Relaxed structures from a DFT study of interstitial O near the interface of SiO2 on Si(111)

They can include metastable forms and reference structures, such as a clean host or a free molecule. Learned potentials proposed many of the starting structures, and made any amorphous part.

A periodic cell (H6O86Si182), relaxed in r2SCAN:
274
Lattice="11.5491 0 0 0 13.3358 0 -0.2515 0.7446 30.4363" pbc="T T T"
Si 7.6 0.164 0.628
Si 9.534 3.593 0.614
Si 9.579 10.239 0.644
Si 11.445 0.223 0.703
Si 1.97 3.416 0.705
Si 0.046 6.873 0.736
Si 3.768 6.898 0.726
Si 1.853 10.252 0.706
Si 5.609 10.307 0.659
Si 3.792 0.36 0.775
Si 5.677 3.574 0.816
Si 7.62 6.828 0.874
Si 7.589 9.147 1.341
Si 7.635 2.423 1.403
Si 11.471 2.467 1.416
Si 1.862 12.49 1.442
Si 1.908 5.681 1.475
Si 9.62 5.787 1.499
Si 3.755 9.125 1.493
Si 11.487 9.117 1.467
Si 9.53 12.442 1.471
Si 5.673 12.487 1.502
Si 5.662 5.787 1.593
Si 3.822 2.473 1.743
Si 7.611 9.143 3.746
Si 7.633 2.445 3.789
Si 11.473 2.468 3.801
Si 1.872 5.75 3.841
Si 9.585 5.787 3.849
Si 3.771 9.131 3.845
Si 11.47 9.126 3.822
Si 1.849 12.476 3.813
Si 9.536 12.459 3.825
Si 5.679 5.799 3.921
Si 5.685 12.475 3.856
Si 3.785 2.468 4.034
Si 9.55 1.351 4.601
Si 7.637 4.676 4.599
Si 11.488 4.67 4.642
Si 1.843 7.997 4.595
Si 5.705 8.042 4.626
Si 9.528 8.029 4.591
Si 7.612 11.345 4.605
Si 3.756 11.358 4.631
Si 11.469 11.355 4.599
Si 1.82 1.343 4.657
Si 5.731 1.344 4.675
Si 3.771 4.698 4.73
Si 1.823 1.349 7.015
Si 5.714 1.349 7.017
Si 9.543 1.359 6.966
Si 7.631 4.694 6.96
Si 11.478 4.687 6.993
Si 1.843 8.015 6.954
Si 5.702 8.045 6.985
Si 9.535 8.033 6.964
Si 3.76 11.364 6.991
Si 7.619 11.353 6.968
Si 11.462 11.362 6.959
Si 3.77 4.7 7.056
Si 1.825 10.238 7.744
Si 7.631 0.233 7.773
Si 11.443 0.237 7.783
Si 3.766 0.25 7.788
Si 1.837 3.577 7.797
Si 5.715 3.583 7.768
Si 9.542 3.582 7.755
Si 3.77 6.933 7.776
Si 7.615 6.918 7.768
Si 11.464 6.921 7.753
Si 5.691 10.264 7.777
Si 9.542 10.253 7.764
Si 1.837 3.589 10.143
Si 5.72 3.591 10.111
Si 9.537 3.597 10.106
Si -0.078 6.931 10.116
Si 3.768 6.93 10.124
Si 7.612 6.932 10.136
Si 1.816 10.241 10.098
Si 5.691 10.272 10.136
Si 9.542 10.267 10.13
Si 7.617 13.579 10.126
Si 11.433 13.581 10.141
Si 3.762 0.26 10.156
Si 3.787 2.509 10.896
Si 7.632 2.465 10.901
Si 11.443 2.48 10.895
Si 1.845 5.816 10.917
Si 5.681 5.803 10.912
Si 9.547 5.823 10.891
Si 11.447 9.141 10.941
Si 3.749 9.156 10.879
Si 7.62 9.166 10.918
Si 1.815 12.458 10.881
Si 5.692 12.488 10.948
Si 9.51 12.478 10.964
Si -0.103 2.491 13.238
Si 3.801 2.544 13.242
Si 9.559 5.834 13.242
Si 3.741 9.162 13.217
Si 1.796 12.451 13.224
Si 7.644 2.469 13.253
Si 1.852 5.824 13.279
Si 5.675 5.8 13.272
Si 11.431 9.143 13.317
Si 7.623 9.182 13.279
Si 5.685 12.501 13.319
Si 9.478 12.497 13.338
Si 1.865 1.376 13.844
Si 5.678 8.053 13.933
Si -0.079 4.707 14.037
Si 7.644 4.7 13.966
Si 3.732 11.372 14.012
Si 5.697 1.419 14.057
Si 9.552 1.394 14.134
Si 1.842 8.046 14.057
Si 9.494 8.023 14.122
Si 11.395 11.379 14.075
Si 3.748 4.736 14.173
Si 7.57 11.368 14.205
Si 1.903 1.362 16.126
Si 5.677 8.064 16.243
Si 7.674 4.678 16.29
Si 5.69 1.454 16.412
Si -0.05 4.721 16.388
Si 1.849 8.06 16.413
Si 3.686 11.373 16.351
Si 11.323 11.38 16.437
Si 9.583 1.423 16.532
Si 9.463 7.968 16.511
Si 3.742 4.757 16.61
Si 7.524 11.362 16.635
Si 3.77 13.604 17.039
Si 1.796 3.47 17.149
Si 1.713 10.302 17.1
Si 0.048 13.636 17.079
Si 5.762 3.7 17.206
Si 7.444 6.834 17.151
Si -0.069 6.938 17.175
Si 5.512 10.194 17.219
Si 7.582 13.679 17.212
Si 9.595 3.686 17.281
Si 3.83 7.071 17.272
Si 9.448 10.161 17.346
H 3.702 13.608 18.518
O 0.547 0.468 18.654
O 1.54 3.011 18.732
O 6.953 6.569 18.726
O 1.529 10.359 18.73
O 7.417 0.596 18.84
O 6.033 4.019 18.817
O 5.15 9.917 18.824
O 9.72 3.889 18.928
O 4.14 7.456 18.873
O 9.481 9.864 18.992
Si 1.206 1.65 19.549
Si 0.135 6.831 19.503
Si 6.553 5.3 19.68
Si 4.462 8.783 19.779
H 1.217 5.887 19.871
O 8.002 11.698 20.01
O 10.254 6.253 20.082
O 0.507 8.311 20.11
Si 1.529 9.577 20.136
Si 8.045 13.299 20.174
O 2.535 1.105 20.283
Si 9.499 4.816 20.256
O 3.054 9.179 20.445
Si 8.881 10.402 20.398
O 9.556 13.814 20.369
O 7.908 4.942 20.476
O 0.131 1.946 20.711
O 5.384 5.628 20.752
O 5.445 8.669 21.073
O 7.921 9.366 21.198
O 1.105 10.634 21.267
Si 10.678 0.905 21.441
O 10.048 10.773 21.424
O 4.804 1.317 21.468
O 7.239 13.719 21.474
O 10.041 4.16 21.611
Si 3.22 1.463 21.692
O -0.095 12.916 21.923
Si 6.513 9.473 21.98
Si -0.121 11.309 22.043
O 2.881 2.985 22.141
Si 6.075 0.964 22.386
Si 5.339 5.809 22.36
O 6.144 11.013 22.371
O 1.482 6.904 22.552
O 10.113 1.764 22.695
O 6.782 6.477 22.715
O 4.042 6.668 22.839
Si 10.513 3.332 22.9
H 0.636 7.186 22.905
O 2.681 13.813 22.87
O 0.533 3.535 23.091
O 5.306 4.395 23.135
O 6.66 2.232 23.165
Si 2.078 3.456 23.474
O 5.644 13.251 23.516
Si 2.626 6.436 23.606
O 6.423 8.924 23.566
O -0.031 10.868 23.581
Si 6.009 11.722 23.843
O 2.565 4.877 24
Si 6.082 3.386 24.111
Si 7.241 6.879 24.207
O 7.683 8.467 24.168
O 9.871 3.873 24.268
Si 2.255 0.769 24.418
O 2.331 2.366 24.645
O 8.618 6.181 24.694
O 4.787 11.166 24.727
O 0.724 13.67 24.651
O 7.343 11.709 24.786
O 7.355 3.964 24.896
O 2.29 10.913 24.929
H 9.849 13.084 24.859
O 2.368 7.18 25.026
Si 0.711 10.614 24.984
O 5.932 6.471 25.095
Si 8.788 4.635 25.158
O 5.064 2.881 25.266
O 0.577 9.059 25.347
O 3.246 13.303 25.411
Si 3.526 11.713 25.571
Si 11.098 13.1 25.614
Si 1.469 7.956 26.115
O 0.032 11.606 26.065
Si 7.563 11.917 26.384
O 9.184 4.587 26.714
Si 5.774 6.183 26.684
O 8.95 11.211 26.836
O 7.596 13.479 26.809
O 10.913 0.68 26.921
Si 5.104 3.176 26.863
O 0.349 7.121 26.961
O 5.803 4.624 27.084
O 3.776 11.427 27.149
O 4.394 6.771 27.245
O 7.082 6.938 27.21
O 2.484 8.576 27.216
O 6.373 11.223 27.2
O 3.639 3.205 27.521
O 5.933 2.018 27.609
O 10.643 9.349 27.822
Si 7.322 1.275 27.93
O 1.574 1.692 27.94
O 8.499 2.357 27.87
O 10.962 3.109 27.985
Si 9.441 3.648 27.997
Si 3.791 8.05 28.013
O 4.915 9.202 28.014
Si 5.036 10.81 27.965
Si -0.024 1.595 28.085
Si 10.929 7.762 28.096
Si 9.307 10.238 28.074
O 9.497 7.018 28.15
Si 7.994 7.585 28.335
O 8.073 9.196 28.26
Si 2.715 2.569 28.672
O 9.177 4.416 29.396
O 9.442 11.106 29.431
O 7.271 14.003 29.428
O 11.108 0.925 29.493
O 0.062 7.585 29.543
O 3.427 7.63 29.519
O 5.103 11.337 29.485
O 3.554 1.533 29.608
O 2.036 3.771 29.551
H 1.614 10.969 29.649
O 7.279 7.191 29.71
H 5.263 4.34 29.77

A periodic cell (H6O86Si182, charge +1, net moment 1 μB), relaxed in r2SCAN:
274
Lattice="11.5491 0 0 0 13.3358 0 -0.2515 0.7446 30.4363" pbc="T T T"
O 8.603 6.479 0.409
Si 9.575 3.511 0.53
Si 7.579 0.161 0.618
Si 11.417 0.217 0.676
Si 1.952 3.412 0.668
Si 5.678 3.548 0.732
Si 0.058 6.83 0.651
Si 3.651 6.977 0.703
Si 1.804 10.264 0.686
Si 9.576 10.258 0.651
Si 5.48 10.408 0.659
Si 3.744 0.385 0.767
Si 7.25 7.177 0.879
Si 7.643 2.426 1.361
Si 11.484 2.437 1.411
Si 1.891 5.672 1.444
Si 9.736 5.673 1.367
Si 11.459 9.077 1.429
Si 7.492 9.39 1.384
Si 1.827 12.495 1.429
Si 5.533 5.78 1.458
Si 3.695 9.168 1.53
Si 9.511 12.457 1.487
Si 5.625 12.556 1.509
Si 3.809 2.501 1.716
Si 9.509 5.819 3.736
Si 7.619 2.463 3.751
Si 11.45 2.488 3.785
Si 1.829 5.776 3.805
Si 5.655 5.847 3.836
Si 11.447 9.134 3.788
Si 7.563 9.186 3.783
Si 1.817 12.5 3.799
Si 9.521 12.48 3.832
Si 3.727 9.172 3.866
Si 5.652 12.506 3.858
Si 3.769 2.494 4.007
Si 7.598 4.699 4.547
Si 1.803 1.371 4.643
Si 9.532 1.375 4.593
Si 11.429 4.707 4.58
Si 1.81 8.013 4.591
Si 9.501 8.046 4.552
Si 5.662 8.069 4.616
Si 3.726 11.397 4.641
Si 7.587 11.394 4.617
Si 11.451 11.363 4.589
Si 5.716 1.377 4.661
Si 3.746 4.732 4.676
Si 7.614 4.72 6.92
Si 11.453 4.717 6.945
Si 1.83 8.032 6.949
Si 9.521 8.047 6.935
Si 1.82 1.37 6.999
Si 5.712 1.375 7.005
Si 9.537 1.38 6.957
Si 3.77 4.73 7.014
Si 5.689 8.058 6.978
Si 3.749 11.39 6.996
Si 7.61 11.375 6.976
Si 11.457 11.373 6.95
Si 5.71 3.61 7.749
Si 9.53 3.608 7.729
Si 11.452 6.939 7.741
Si 1.821 10.254 7.746
Si 3.765 0.279 7.785
Si 7.629 0.259 7.773
Si 11.443 0.253 7.771
Si 1.828 3.609 7.752
Si 7.609 6.935 7.754
Si 3.761 6.952 7.768
Si 5.684 10.282 7.773
Si 9.539 10.265 7.755
Si 7.63 0.26 10.126
Si 11.449 0.256 10.131
Si 1.847 3.612 10.11
Si 5.729 3.613 10.097
Si 9.544 3.616 10.085
Si -0.072 6.944 10.107
Si 3.778 6.945 10.118
Si 7.62 6.946 10.126
Si 1.828 10.252 10.101
Si 5.701 10.286 10.133
Si 9.553 10.276 10.125
Si 3.776 0.281 10.15
Si -0.09 2.498 10.874
Si 3.8 2.535 10.885
Si 7.645 2.486 10.896
Si 1.86 5.832 10.911
Si 5.695 5.821 10.916
Si 9.558 5.837 10.889
Si -0.086 9.152 10.945
Si 3.768 9.17 10.885
Si 7.633 9.178 10.919
Si 1.838 12.473 10.884
Si 5.708 12.507 10.948
Si 9.53 12.49 10.964
Si -0.076 2.503 13.22
Si 7.669 2.483 13.25
Si 3.827 2.565 13.236
Si 9.583 5.842 13.239
Si 3.775 9.171 13.224
Si 1.839 12.458 13.229
Si 1.883 5.834 13.275
Si 5.7 5.811 13.279
Si -0.087 9.146 13.322
Si 7.65 9.188 13.283
Si 5.716 12.516 13.319
Si 9.511 12.502 13.34
Si 1.9 1.39 13.842
Si -0.043 4.718 14.032
Si 7.675 4.713 13.986
Si 5.714 8.061 13.965
Si 3.783 11.379 14.039
Si 5.729 1.44 14.068
Si 9.589 1.405 14.133
Si 9.529 8.029 14.134
Si 1.887 8.055 14.071
Si -0.103 11.388 14.083
Si 3.783 4.75 14.197
Si 7.603 11.377 14.212
Si 1.949 1.368 16.122
Si 7.715 4.687 16.309
Si 5.721 8.06 16.279
Si 5.728 1.478 16.424
Si 0.001 4.738 16.377
Si 1.902 8.062 16.424
Si 3.764 11.37 16.383
Si 11.392 11.381 16.439
Si 9.621 1.431 16.527
Si 9.509 7.969 16.52
Si 3.784 4.767 16.641
Si 7.569 11.365 16.636
Si 1.801 10.307 17.131
Si 0.105 13.643 17.083
Si 3.823 13.614 17.054
Si 1.844 3.474 17.166
Si 7.5 6.84 17.209
Si -0.008 6.951 17.193
Si 7.628 13.685 17.221
Si 5.822 3.725 17.269
Si 9.661 3.704 17.288
Si 3.891 7.084 17.346
Si 5.592 10.176 17.306
Si 9.522 10.177 17.329
H 3.743 13.635 18.532
O 0.602 0.467 18.647
O 1.568 3.008 18.732
O 7.445 0.584 18.837
O 7.012 6.575 18.77
O 1.687 10.347 18.754
O 9.798 3.92 18.916
O 6.096 4.051 18.866
O 4.201 7.45 18.937
O 5.28 9.862 18.902
O 9.584 9.906 18.955
Si 0.246 6.836 19.524
Si 1.245 1.648 19.567
Si 6.631 5.316 19.769
H 1.322 5.868 19.837
Si 4.602 8.737 19.903
O 8.031 11.678 19.989
O 10.356 6.273 20.08
O 0.656 8.307 20.105
Si 1.667 9.582 20.18
Si 8.072 13.277 20.178
O 2.58 1.105 20.279
Si 9.605 4.834 20.268
O 9.586 13.794 20.34
Si 8.932 10.387 20.369
O 8.02 4.958 20.499
O 3.19 9.203 20.529
O 0.151 1.938 20.702
O 5.508 5.627 20.868
O 8.023 9.273 21.07
O 5.59 8.527 21.166
O 1.17 10.651 21.262
Si 10.69 0.901 21.431
O 10.099 10.785 21.385
O 4.825 1.323 21.513
O 7.257 13.718 21.46
O 10.202 4.157 21.576
Si 3.236 1.45 21.714
O -0.062 12.924 21.91
Si -0.079 11.315 22.021
Si 6.759 9.216 22.106
O 2.835 2.957 22.154
Si 6.088 0.893 22.417
Si 5.392 5.75 22.505
O 6.309 10.738 22.508
O 1.461 6.801 22.561
O 10.08 1.759 22.657
Si 10.512 3.315 22.912
O 4.033 6.587 22.866
H 0.602 7.024 22.929
O 2.685 13.771 22.858
O 5.232 4.255 23.125
O 6.736 6.36 23.061
O 0.52 3.416 23.22
O 6.659 2.107 23.285
O 5.64 13.062 23.413
Si 2.082 3.398 23.53
O 7.144 8.614 23.539
Si 2.624 6.367 23.617
O -0.012 10.869 23.554
Si 6.071 11.583 23.866
Si 6.066 3.334 24.141
O 2.536 4.823 24.067
O 9.78 3.902 24.195
Si 2.291 0.71 24.418
Si 7.245 7.223 24.482
O 8.626 6.262 24.64
O 2.403 2.297 24.672
O 0.756 13.637 24.676
O 4.838 11.042 24.757
O 7.368 11.695 24.844
H 9.874 13.028 24.812
O 7.297 4.004 24.898
O 2.309 10.856 24.892
O 2.399 7.17 25.007
Si 0.725 10.579 24.951
Si 8.719 4.728 25.069
O 5.067 2.816 25.311
O 0.563 9.024 25.293
O 5.953 6.572 25.392
O 3.301 13.222 25.373
Si 3.558 11.63 25.542
Si 11.107 13.045 25.594
O 7.759 8.213 25.843
O 0.052 11.557 26.048
Si 1.5 7.963 26.067
Si 7.573 11.904 26.431
O 9.132 4.579 26.637
O 7.589 13.474 26.83
Si 5.065 3.127 26.891
Si 5.709 6.157 26.922
O 8.965 11.22 26.893
O 10.869 13.935 26.916
O 0.435 7.123 26.958
O 2.516 8.659 27.125
O 3.773 11.374 27.133
O 5.733 4.565 27.186
O 6.389 11.218 27.275
O 4.263 6.688 27.434
Si 8.017 7.798 27.356
O 3.572 3.147 27.495
O 5.864 1.963 27.677
O 9.447 7.067 27.659
Si 7.286 1.267 27.938
O 8.429 2.381 27.898
O 10.915 3.071 27.88
Si 9.405 3.655 27.906
O 6.848 6.805 27.9
O 10.669 9.366 27.868
Si -0.092 1.561 28.046
O 1.511 1.63 27.96
Si 10.87 7.738 27.962
Si 3.728 8.081 28.015
Si 5.025 10.785 27.968
O 4.917 9.175 28.065
Si 9.3 10.214 28.108
O 8.09 9.14 28.313
Si 2.655 2.533 28.644
O 9.232 4.423 29.334
O 7.272 13.969 29.438
O 11.016 0.944 29.482
O 1.988 3.748 29.526
O -0.164 7.422 29.465
O 3.21 7.815 29.526
O 9.408 11.105 29.459
O 5.018 11.352 29.487
O 3.505 1.523 29.605
H 1.611 10.973 29.632
H 5.245 4.303 29.693

A periodic cell (H6O86Si182, charge +2), relaxed in r2SCAN:
274
Lattice="11.5491 0 0 0 13.3358 0 -0.2515 0.7446 30.4363" pbc="T T T"
O 8.607 6.482 0.415
Si 9.576 3.511 0.525
Si 7.578 0.16 0.611
Si 0.059 6.827 0.646
Si 9.574 10.257 0.644
Si 11.416 0.216 0.667
Si 1.952 3.41 0.66
Si 5.683 3.548 0.723
Si 3.649 6.975 0.696
Si 1.801 10.262 0.676
Si 5.474 10.414 0.65
Si 3.739 0.387 0.758
Si 7.248 7.181 0.865
Si 7.648 2.425 1.358
Si 11.486 2.435 1.406
Si 1.893 5.671 1.443
Si 9.739 5.671 1.366
Si 5.534 5.78 1.448
Si 11.46 9.076 1.425
Si 7.488 9.395 1.373
Si 1.828 12.493 1.424
Si 3.694 9.169 1.523
Si 9.513 12.456 1.483
Si 5.625 12.56 1.506
Si 3.816 2.505 1.71
Si 7.619 2.462 3.746
Si 9.513 5.816 3.733
Si 11.452 2.486 3.778
Si 1.829 5.773 3.801
Si 5.657 5.846 3.825
Si 11.446 9.132 3.782
Si 7.562 9.184 3.771
Si 1.816 12.498 3.792
Si 9.52 12.479 3.826
Si 3.726 9.17 3.858
Si 5.652 12.505 3.852
Si 3.77 2.493 3.999
Si 7.6 4.699 4.543
Si 9.501 8.044 4.546
Si 1.806 1.369 4.638
Si 9.535 1.375 4.591
Si 11.432 4.705 4.58
Si 1.812 8.012 4.589
Si 5.663 8.068 4.61
Si 3.728 11.396 4.637
Si 7.589 11.392 4.612
Si 11.454 11.362 4.586
Si 5.72 1.377 4.658
Si 3.751 4.732 4.671
Si 7.613 4.718 6.914
Si 11.454 4.714 6.942
Si 1.829 8.03 6.945
Si 9.52 8.046 6.929
Si 11.457 11.372 6.945
Si 1.821 1.369 6.994
Si 5.712 1.374 7.001
Si 9.538 1.378 6.952
Si 3.771 4.728 7.009
Si 5.689 8.057 6.971
Si 3.749 11.388 6.991
Si 7.61 11.373 6.97
Si 5.713 3.61 7.748
Si 9.532 3.608 7.728
Si 11.454 6.939 7.738
Si 1.824 10.254 7.746
Si 3.768 0.278 7.783
Si 7.632 0.258 7.771
Si 11.447 0.253 7.77
Si 1.831 3.608 7.752
Si 7.611 6.934 7.752
Si 3.764 6.952 7.766
Si 5.686 10.281 7.771
Si 9.542 10.265 7.753
Si 3.775 0.279 10.147
Si 7.63 0.258 10.123
Si 11.449 0.255 10.129
Si 1.847 3.61 10.108
Si 5.729 3.612 10.094
Si 9.544 3.614 10.082
Si -0.073 6.942 10.103
Si 3.779 6.943 10.114
Si 7.619 6.944 10.123
Si 1.827 10.251 10.099
Si 5.701 10.285 10.13
Si 9.552 10.275 10.121
Si -0.087 2.498 10.875
Si 3.803 2.534 10.887
Si 7.648 2.485 10.897
Si 1.863 5.833 10.91
Si 5.698 5.82 10.917
Si 9.56 5.837 10.889
Si -0.084 9.152 10.946
Si 3.771 9.17 10.885
Si 7.636 9.177 10.921
Si 1.841 12.472 10.886
Si 5.711 12.506 10.949
Si 9.533 12.489 10.966
Si -0.076 2.501 13.22
Si 7.668 2.48 13.249
Si 3.826 2.564 13.235
Si 9.583 5.841 13.237
Si 3.775 9.169 13.223
Si 1.839 12.456 13.229
Si 1.882 5.832 13.272
Si 5.699 5.809 13.279
Si -0.089 9.144 13.322
Si 7.65 9.187 13.282
Si 5.716 12.515 13.319
Si 9.509 12.501 13.341
Si 1.904 1.39 13.847
Si -0.039 4.718 14.035
Si 7.678 4.712 13.989
Si 5.718 8.061 13.969
Si 3.786 11.378 14.043
Si 5.732 1.44 14.075
Si 9.592 1.405 14.138
Si 9.532 8.028 14.14
Si 1.891 8.055 14.076
Si -0.1 11.387 14.09
Si 3.785 4.751 14.202
Si 7.606 11.377 14.218
Si 1.948 1.364 16.125
Si 7.713 4.683 16.31
Si 5.719 8.059 16.281
Si 5.724 1.478 16.428
Si -0.001 4.74 16.377
Si 1.897 8.059 16.426
Si 3.764 11.369 16.385
Si 11.389 11.379 16.443
Si 9.618 1.432 16.529
Si 9.51 7.964 16.524
Si 3.78 4.766 16.642
Si 7.568 11.365 16.639
Si 1.806 10.307 17.142
Si 0.111 13.641 17.092
Si 3.826 13.613 17.066
Si 1.845 3.473 17.174
Si 7.504 6.84 17.219
Si -0.004 6.95 17.207
Si 7.63 13.688 17.231
Si 5.825 3.727 17.279
Si 9.667 3.707 17.299
Si 5.596 10.176 17.318
Si 9.525 10.174 17.339
Si 3.895 7.087 17.355
H 3.746 13.631 18.544
O 0.605 0.468 18.651
O 1.563 3.01 18.734
O 7.445 0.586 18.842
O 7.011 6.574 18.773
O 1.691 10.346 18.76
O 9.801 3.924 18.921
O 6.097 4.053 18.87
O 4.202 7.452 18.942
O 5.279 9.861 18.907
O 9.584 9.9 18.959
Si 0.249 6.836 19.543
Si 1.244 1.65 19.577
Si 6.631 5.318 19.781
H 1.325 5.868 19.849
Si 4.603 8.737 19.915
O 8.035 11.678 19.978
O 10.355 6.276 20.084
O 0.657 8.312 20.11
Si 1.667 9.585 20.192
Si 8.072 13.276 20.185
O 2.583 1.109 20.279
Si 9.607 4.836 20.279
O 9.585 13.796 20.342
Si 8.932 10.389 20.375
O 8.021 4.958 20.502
O 3.191 9.204 20.535
O 0.146 1.941 20.703
O 5.505 5.631 20.87
O 8.023 9.274 21.072
O 5.594 8.526 21.171
O 1.17 10.658 21.267
Si 10.686 0.904 21.438
O 10.1 10.792 21.383
O 4.827 1.322 21.51
O 7.256 13.71 21.465
O 10.206 4.159 21.582
Si 3.24 1.452 21.718
O -0.061 12.929 21.913
Si -0.08 11.321 22.028
Si 6.761 9.219 22.114
O 2.838 2.958 22.155
Si 6.087 0.892 22.42
Si 5.388 5.755 22.511
O 6.308 10.741 22.507
O 1.449 6.791 22.559
O 10.075 1.763 22.661
Si 10.515 3.316 22.92
O 4.025 6.589 22.862
H 0.594 7.017 22.935
O 2.685 13.771 22.857
O 5.232 4.259 23.126
O 6.73 6.37 23.062
O 0.524 3.409 23.221
O 6.66 2.109 23.282
O 5.635 13.063 23.416
Si 2.086 3.398 23.533
O 7.149 8.62 23.546
Si 2.616 6.366 23.616
O -0.019 10.87 23.558
Si 6.067 11.583 23.866
Si 6.068 3.336 24.139
O 2.537 4.823 24.07
O 9.786 3.907 24.202
Si 2.291 0.709 24.418
Si 7.246 7.227 24.486
O 8.626 6.266 24.637
O 2.408 2.296 24.674
O 0.754 13.64 24.673
O 4.834 11.039 24.756
O 7.365 11.694 24.843
H 9.872 13.027 24.806
O 7.299 4.007 24.893
O 2.304 10.853 24.889
O 2.392 7.174 25.001
Si 0.719 10.581 24.955
Si 8.719 4.733 25.069
O 5.071 2.816 25.309
O 0.553 9.027 25.298
O 5.955 6.573 25.395
O 3.298 13.218 25.373
Si 3.553 11.627 25.538
Si 11.104 13.048 25.589
O 7.759 8.214 25.85
Si 1.493 7.963 26.065
O 0.05 11.563 26.05
Si 7.57 11.902 26.429
O 9.127 4.584 26.638
O 7.587 13.472 26.828
Si 5.067 3.129 26.889
Si 5.708 6.158 26.925
O 8.962 11.218 26.892
O 10.862 13.942 26.909
O 0.431 7.12 26.956
O 2.511 8.659 27.123
O 3.767 11.37 27.13
O 5.736 4.565 27.189
O 6.387 11.215 27.275
O 4.26 6.687 27.433
Si 8.014 7.798 27.363
O 3.573 3.15 27.491
O 5.863 1.964 27.678
O 9.443 7.066 27.669
Si 7.285 1.267 27.933
O 8.43 2.38 27.899
O 10.913 3.076 27.883
Si 9.402 3.657 27.902
O 6.842 6.809 27.909
O 10.667 9.364 27.869
Si -0.095 1.565 28.038
O 1.509 1.632 27.954
Si 10.868 7.736 27.959
Si 3.723 8.079 28.011
Si 5.02 10.785 27.963
O 4.911 9.175 28.073
Si 9.299 10.213 28.104
O 8.089 9.141 28.322
Si 2.653 2.534 28.634
O 9.229 4.424 29.334
O 7.272 13.968 29.435
O 11.017 0.944 29.477
O 1.988 3.748 29.522
O -0.16 7.421 29.464
O 3.202 7.81 29.522
O 9.412 11.108 29.456
O 5.012 11.36 29.483
O 3.501 1.525 29.6
H 1.607 10.972 29.623
H 5.25 4.298 29.685
